First-principles data

rev-vdW-DF2//r2SCAN+rVV10 run on amorphous Al2O3 with 7.2 OH/nm², reaction O-H* + Ru(EtCp)(NC4H4) → O-Ru(EtCp)* + pyrrole (Ru(EtCp)(NC4H4) = (ethylcyclopentadienyl)(pyrrolyl)ruthenium), supercell area of 1.11 nm² (remark: r2SCAN+rVV10 missed its lab check on barriers; a lower path may exist; one patch of a glass that a learned potential made; the slab has a lower form) finished: activation barrier from the adsorbed state = 1.78 eV, transition-state energy referenced to the reactants at infinite separation = -0.06 eV
r2SCAN+rVV10 run on a shorted capacitor of polar (Pca21) ZrO2 (001) between O-ended IrO2(100) electrodes, 8 cation planes thick, rutile IrO2 strained to fit the film, single domain, polarization counted from cubic fluorite, polarity named as it started, planes counted from the interface that the polarization points away from (remark: not checked against measurements; the film didn't stay uniform, so its phase and any polarization are only the starting ones; an electrode reconstructed; an interface reacted) finished: average Bader charge of the cations in cation plane 7 = 2.67 e, average Bader charge of the cations in cation plane 8 = 2.65 e
ωB97X-D3(BJ) run on transition state of the gas-phase silylation SiHCl3 + SiHCl3 → SiHCl2SiCl3 + HCl, reaction path with 2S+1 = 1 finished: forming H–Cl bond length = 1.66 Å, Mayer's bond order for the nascent hydrogen-chlorine bond = 0.31
transition-state theory on rev-vdW-DF2//r2SCAN+rVV10 run on amorphous HfO2 with 6.7 OH/nm², reaction HfCp(OMe)3 → Hf(C5H5)(OMe)2* + OMe* (HfCp(OMe)3 = (cyclopentadienyl)trimethoxohafnium), A = 1.19 nm², P = 10 Pa (remark: this method missed its lab check on sticking probabilities; a lower path may exist; one patch of a glass that a learned potential made; the product can fall back, so it assumes a further step that takes 1 s; with estimated vibrations) finished: lg(r_net / s⁻¹) per site, competing pathways excluded, T = 150 °C = -3.2, lg(r_net / s⁻¹) per site, competing pathways excluded, T = 250 °C = -2.8, lg(r_net / s⁻¹) per site, competing pathways excluded, T = 350 °C = -5.3, lg(r_net / s⁻¹) per site, competing pathways excluded, T = 450 °C = -7.3
HSE run on wurtzite GaN with 6.25% B on the cation sublattice, unstressed, disorder represented by a single Ga45B3N48 quasirandom cell (remark: this method missed its lab check) finished: computed band gap Eg (counting any defect levels) = 3.4 eV
r2SCAN+rVV10 run on N/Ge(100), coverage 6.3 N nm⁻², adsorbed on the clean p(2×2) buckled-dimer reconstruction, cell area 1.28 nm² (remark: a rebuilt layer, which a real surface needn't reach) finished: mean net atomic charge (Bader) before modification, surface Ge that gains 2 added N neighbours = 0.00 e, ⟨q_Bader⟩ after modification, surface Ge coordinated by 2 added N = 1.02 e, mean d(Ge–Ge) of intact back bonds, pre-modification, surface Ge receiving 2 added N = 2.498 Å, dbb(Ge–Ge), mean over intact back bonds, after modification, surface Ge bonded to 2 added N = 2.486 Å
r2SCAN+rVV10 run on bare Si(100), with buckled dimers (p(2×2)), band of the symmetric C-H stretch of CH2 bonded to C and N (the lower in wavenumber of 2 such; one mode per cell) at the reacting site after the step Hf(NEtMe)4 → Hf(NEtMe)3* + NEtMe*, 1.2 nm² cell (remark: the product may have lower forms) finished: mean bond distance of the stretching bonds = 1.104 Å, bond-projected interatomic force constant in Cartesian coordinates = 26.8 eV/Å²
scalar-relativistic ωB97M-V run on an isolated pair of neutral As and Ru atoms, lowest electronic state found, head-on collision, by centre-of-mass energy (remark: not checked against measurements) finished: distance of closest approach at 1 eV = 1.748 Å, distance of closest approach at 3 eV = 1.676 Å, distance of closest approach at 10 eV = 1.533 Å, distance of closest approach at 30 eV = 1.346 Å, distance of closest approach at 100 eV = 1.105 Å, distance of closest approach at 300 eV = 0.866 Å
r²SCAN run on wurtzite AlN with 16.7% In on the cation sublattice, the In atoms filling neighboring basal planes in turn, unstrained single-domain Al40In8N48 supercell (remark: the same calculation in r2SCAN+rVV10 missed its lab check) finished: piezoelectric strain constant d33 = 4.6 pm/V, piezoelectric strain constant d31 = -2.1 pm/V, piezoelectric strain constant d15 = -3.7 pm/V, d33,f piezo coefficient of a clamped thin film (c-axis direction) = 3.40 pm/V
r2SCAN+rVV10 run on P42/nmc-phase ZrO2 whose cation sites are 6.25% Al and whose O sites are 1.56% vacant, the vacancies compensating the dopant, coherent with the (001) plane of the polar phase at -2% biaxial strain, in its own most stable orientation, one SQS supercell (Zr30Al2O63) (remark: not checked against measurements) finished: smallest pseudocubic lattice constant = 4.943 Å, intermediate pseudo-cubic cell parameter = 5.109 Å, largest of the three pseudocubic cell lengths = 5.151 Å
transition-state theory on r2SCAN+rVV10 run on clean TiN(100), reaction Mo(PhEt)2 → Mo(PhEt)* + PhEt* (Mo(PhEt)2 = bis(ethylbenzene)molybdenum) at a full inhibitor layer of butanethiol (bound by BuSH → C4H9S* + ½ H2; 5.6 per nm²), less one molecule per cell,, A = 1.78 nm², P = 10 Pa (remark: not checked against measurements; a structure isn't fully relaxed; from a constrained structure, not a true saddle; its electronic state is in doubt; the final products' energy is unknown; the inhibitors move aside, over an unknown barrier; the reference layer relaxed to a lower form; with estimated vibrations) finished: lg(r_net / s⁻¹) per site, competing pathways excluded, T = 150 °C = -93.6, lg(r_net / s⁻¹) per site, competing pathways excluded, T = 250 °C = -76.1, lg(r_net / s⁻¹) per site, competing pathways excluded, T = 350 °C = -64.2
PBEsol on HSE06 geometries run on hexagonal gallium nitride, Va_Ga–Al_Ga pair, charge -1, spin 1, about C1 symmetry, nucleus: N with 3 Ga at 1.92 to 1.93 Å, with the most spin, mean of 2 alike finished: ¹⁴N isotropic hyperfine coupling constant = 12.4 MHz, nitrogen-14 anisotropic hyperfine parameter (A∥ − a)/2 = 14.5 MHz, CQ(¹⁴N) = 2.36 MHz, Voronoi spin population of the atom = 0.640 electrons
harmonic transition-state theory on RPBE//rev-vdW-DF2 run on reaction HMe-amd* → Me-amd* + H* on Co/Si-terminated CoSi(100), HMe-amd: N,N'-dimethylacetamidine, Me-amd: N,N'-dimethylacetamidinate finished: decadic logarithm of the forward rate coefficient in s⁻¹ at 200 °C = 10.8, decadic logarithm of the forward rate coefficient in s⁻¹ at 300 °C = 11.4, decadic logarithm of the forward rate coefficient in s⁻¹ at 400 °C = 11.8, log10 of the reverse reaction rate per site in s⁻¹ at unit coverages and 300 °C = 3.5, log10 of the reactive sticking probability at 300 °C = -5.4
r2SCAN + transition-state theory run on O-site vacancy in a low-density amorphous InGaZnO4 model (5.53 g/cm³), number of atoms: 168, sample index: 3 (remark: a learned potential made the glass; not checked against measurements; corrected for the glass's own relaxation) finished: log10 D (cm²/s) at 100 °C, EF at the CBM, with trapping in charge state 0 = -18.5, log10 D (cm²/s) at 200 °C, EF at the CBM, with trapping in charge state 0 = -15.1, log10 D (cm²/s) at 300 °C, EF at the CBM, with trapping in charge state 0 = -12.8, log10 D (cm²/s) at 400 °C, EF at the CBM, with trapping in charge state 0 = -11.2
harmonic transition-state theory on rev-vdW-DF2 run on transfer of C2H5 from adsorbed Al(C2H5) to the Al/Co-terminated CoAl(110) surface, leaving Al* (remark: this method missed its lab check on barriers) finished: decadic logarithm of the forward rate coefficient in s⁻¹ at 200 °C = -0.9, decadic logarithm of the forward rate coefficient in s⁻¹ at 300 °C = 1.3, decadic logarithm of the forward rate coefficient in s⁻¹ at 400 °C = 2.9, log10 of the reverse reaction rate per site in s⁻¹ at unit coverages and 300 °C = 6.8
rev-vdW-DF2 run on the reaction Rh(EtCp)(chd)* → Rh(cyclo[C(CHCH3)CHCHCHCH])(chd)* + H* on Rh(111) precovered with 10.2 H per nm², 1.57 nm² cell, chd: 1,3-cyclohexadiene (remark: this method missed its lab check on clean surfaces' barriers; any barrier to entering the layer is left out) finished: transition-state energy referenced to the vapour-phase reactant = -0.93 eV